{"compound": "cubic TiGeO4", "space_group": "F-43m", "system": "on the lattice of SiGeO4", "method": "DFT (r2SCAN)", "mean distance to the nearest neighbour [Å]": 1.640, "mean distance from the Ti site to its 4 nearest neighbours [Å]": 1.688}